DFT results

- Pt5PdGe2Si [Cm], neutral Pt vacancy (site 1 of 3), 27-atom cell, from the pure elements: PBEsol defect formation enthalpy ΔH_f 0.4 eV